| formula | symmetry | case | functional | result |
|---|---|---|---|---|
| Ru2Co3Ni | Pm | - | DFT-r2SCAN | lattice constant a 6.051 Å; lattice constant b 2.599 Å; lattice constant c 9.312 Å |
| Zr5Rh2Pt | Fmmm | iron incorporated on the rhodium sublattice, 1/8 substitution | DFT-r2SCAN | lattice constant a 10.11 Å; lattice constant b 9.314 Å; lattice constant c 13.31 Å; mean distance from the doped site to its 9 nearest neighbours 2.719 Å; change in volume per atom -0.821 % |
| Zn2Si2PAs3 | C2 | tin incorporated on the silicon sublattice, 1/12 substitution | DFT-r2SCAN | lattice constant a 12.20 Å; lattice constant b 5.576 Å; lattice constant c 5.561 Å; mean distance from the doped site to its 4 nearest neighbours 2.558 Å; change in volume per atom 1.524 % |
| cubic zirconium mononitride | - | chromium incorporated on the zirconium sublattice, 3.7% Cr-doped | DFT-r2SCAN | lattice constant a 4.575 Å; mean distance from the doped site to its 6 nearest neighbours 2.202 Å; change in volume per atom -0.755 % |
| RbB2NbO6 | Pmn21 | molybdenum incorporated on the niobium sublattice, 1/4 substitution | DFT-r2SCAN | lattice constant a 7.439 Å; lattice constant b 3.938 Å; lattice constant c 9.399 Å; mean distance from the doped site to its 6 nearest neighbours 1.974 Å; change in volume per atom -2.033 % |
| Y4SiSb2 | I-42d | lead incorporated on the antimony sublattice, 1/8 substitution | DFT-r2SCAN | lattice constant a 8.994 Å; lattice constant c 9.283 Å; mean distance from the doped site to its 8 nearest neighbours 3.197 Å; change in volume per atom 0.529 % |
| Ge2Si5C5 | P3m1 | Sn substituting for Si (site 3 of 5), 1 in 20 | DFT-r2SCAN | lattice constant a 3.178 Å; lattice constant c 16.93 Å; mean distance from the doped site to its 4 nearest neighbours 2.615 Å; change in volume per atom 0.657 % |
| ZrNbSb | I4/mmm | - | DFT-r2SCAN | lattice constant a 4.119 Å; lattice constant c 14.99 Å; density 7.987 g/cm³; mean distance to the nearest neighbour 2.925 Å; shortest distance between two atoms 2.913 Å |